Calculated properties

CuSbS (Pmn21)
functional: r²SCAN
electrons per atom (filled shells, Cu 3d): 9.6
band centre from the Fermi level (filled shells, Cu 3d): -3.33 eV
electrons per atom (filled shells, Sb 5s): 1.8
band centre from the Fermi level (filled shells, Sb 5s): -9.27 eV
electrons per atom (filled shells, Sb 5p): 3.1
band centre from the Fermi level (filled shells, Sb 5p): -3.78 eV

orthorhombic Mg2Pt2In (#71)
functional: r²SCAN
electrons per atom (filled shells, Pt 5d): 9.2
band centre from the Fermi level (filled shells, Pt 5d): -3.51 eV
electrons per atom (filled shells, In 5s): 1.4
band centre from the Fermi level (filled shells, In 5s): -6.25 eV
electrons per atom (filled shells, In 5p): 2.7
band centre from the Fermi level (filled shells, In 5p): -3.63 eV

monoclinic La3Ir2Zn4 (#12)
functional: r²SCAN
electrons per atom (filled shells, Zn 3d): 9.9
band centre from the Fermi level (filled shells, Zn 3d): -7.43 eV

tetragonal RaNb5O8 (#83)
functional: r²SCAN
electrons per atom (filled shells, Nb 4d): 3.3
band centre from the Fermi level (filled shells, Nb 4d): -3.81 eV
electrons per atom (filled shells, O 2p): 4.9
band centre from the Fermi level (filled shells, O 2p): -5.50 eV